Simulation summary

Calculations on dissolved Hf in copper dialuminide (CuAl2) (I4/mcm) (rich limits from the elemental reference phases or the onset of spontaneous vacancy formation, neglecting secondary compound phases) with RPBE on r²SCAN geometries (remark: the same calculation in r2SCAN missed its lab check) yield an equilibrium activation energy of diffusion by Al vacancies, from its most stable site (Cu-rich) of 1.68 eV and an equilibrium activation energy of diffusion by Al vacancies, from its most stable site (Al-rich) of 1.90 eV. With rev-vdW-DF2, we obtain for Ti(cyclo[CCHCHCHCH])Cp adsorbed on Si-terminated C49-TiSi2(021) (axes a < c < b) a shortest bond from adsorbate Ti to surface Si of 2.62 Å, a shortest bond from adsorbate Ti to surface Ti of 3.06 Å, a shortest bond from adsorbate C to surface Si of 1.96 Å, a shortest bond from adsorbate C to surface Ti of 2.38 Å, a longest Ti-C bond length within the adsorbate of 2.44 Å and a longest C-C bond length within the adsorbate of 1.46 Å. With r²SCAN, we obtain for a pair made of a nitrogen interstitial defect and a substitutional germanium atom in silicon-I (q = +1, point group Cs) a bond length N-Si (the shortest at the defect, 64-site cell, one k-point) of 1.696 Å and a net spin moment of 0 μB. With r²SCAN+rVV10, we obtain for the reaction La-O + NH3 → La-NH2 + H-O of one molecule with one La-O bond in LaAlO3 (amorphous) (at one 2.28 Å bond picked for a low transition state, with the attacked La bonded to 6 O, and the leaving O to 3 La at angles of 103° and 114° to the bond, before the molecule comes) (remark: a learned potential made the glass) a Bader charge of the attacked La of 2.12 e and a Bader charge of the leaving O of -1.34 e. With DD-PBE0 + transition-state theory with r²SCAN prefactors, we obtain for V_O in amorphous In-Ga-O (In:Ga = 1:5 at. ratio) (model 6 (180 atoms/cell)) (remark: a learned potential made the glass; not checked against measurements; corrected for the glass's own relaxation) a log10 of the defect's diffusivity in cm²/s (at 100 °C, Fermi level at the conduction band minimum, with trapping at charge 0) of -46.2, a log10 of the defect's diffusivity in cm²/s (at 200 °C, Fermi level at the conduction band minimum, with trapping at charge 0) of -36.5, a log10 of the defect's diffusivity in cm²/s (at 300 °C, Fermi level at the conduction band minimum, with trapping at charge 0) of -30.2 and a log10 of the defect's diffusivity in cm²/s (at 400 °C, Fermi level at the conduction band minimum, with trapping at charge 0) of -25.8. With ωB97M-V//ωB97X-D3(BJ), we obtain for the gas-phase dissociative ionization e⁻ + AsMe2Ph → AsMe2⁺ + Ph + 2 e⁻ (remark: not checked against measurements) a thermochemical threshold energy at 0 K of 10.99 eV. Calculations on a zero-bias junction of FE Hf0.5Zr0.5O2(001) (Pca2_1) with Ta-terminated TaN(111) on both sides (8 cation planes thick, ordered alloy, rock-salt TaN strained to fit the film, abrupt single-domain model, polarization counted from cubic fluorite, polarized from bottom to top, with one O vacancy in the outermost layer at the top interface, one per 79 Å², neutral cell) with PBEsol with a finer k-mesh on r²SCAN+rVV10 geometries (remark: not checked against measurements; an electrode reconstructed) yield a vacancy formation energy (relative to O2 at 0 K, uncorrected) of 4.32 eV. With r²SCAN-D4//ωB97X-D3(BJ), we obtain for the gas-phase dissociation CH2NH2 → CH2=NH + H (parent molecule: aminomethyl radical) (remark: not checked against measurements) a bond dissociation energy at 0 K of 1.80 eV. With PBEsol ΔSCF on r²SCAN geometries, we obtain for an iridium interstitial defect in β-silicon nitride (charge -1, atom: N with 3 Si at 1.73 to 1.82 Å and 1 Ir at 2.15 Å, 2.2 Å from the defect) (remark: such values missed their lab check) a core-level N 1s binding-energy shift (relative to the same site in the perfect crystal) of -0.23 eV and a core-level N 1s binding-energy shift (relative to the mean over N's sites in the perfect crystal) of -0.13 eV. Calculations on Cu on Ru(0001)-supported pseudomorphic bilayer Al (one adatom) with transition-state theory on r²SCAN+rVV10 (remark: not checked against measurements; the adatom is metastable, as it's lower once it enters or rearranges the surface; the added element's arrangement is assumed; the prefactor is assumed, and may be tenfold off; only a scale, as the barrier is under 3 kT) yield a rate per path of exchange with a surface atom (25 °C) of 2.7e+12 s⁻¹, a rate per path of exchange with a surface atom (100 °C) of 2.7e+12 s⁻¹, a rate per path of exchange with a surface atom (250 °C) of 2.7e+12 s⁻¹ and a rate per path of exchange with a surface atom (400 °C) of 2.7e+12 s⁻¹. With HSE06, we obtain for Gd on La's site in hexagonal La2O3 (P-3m1) (remark: the carriers may be the host's own; a charge may not be stable; a further charge may be stable) a highest stable charge of 2 e. Calculations on Al-terminated L12 Al3Sc(100) with one adsorbed F atom per cell (134 Å² surface cell) with PBEsol + Boltzmann transport (remark: the same calculation in r2SCAN missed its lab check on pure metals) yield a diffuseness 1 - p of electron scattering (share of drift momentum lost, 0 if specular) of 0.246, an added resistivity times thickness per surface of a thick film of 6.55 μΩ cm nm, a diffuse-scattering cross-section per defect of 30.3 Å² and a rise in resistivity times thickness over the clean surface's, scaled to one defect per nm² of 8.08 μΩ cm nm.